Calculated properties

(100) Al4Cr3 surface (space group I4/mmm, tetragonal), 4.5 Å thick film
functional: PBEsol
remark: doubtful
work function: 4.0 eV

Cu3Ni, film with its surfaces parallel to the (001) planes, ~13 Å slab cut parallel to the {10-10} planes of the hexagonal parent structure
functional: HSE06
work function: 4.6 eV

(110) Cu2Au8Mn surface (space group C2/m, monoclinic), 7.7 Å thick film
functional: PBEsol
work function: 4.9 eV

(001) CmAs surface (space group Fm-3m, cubic), 8.7 Å thick film
functional: r2SCAN
work function: 3.7 eV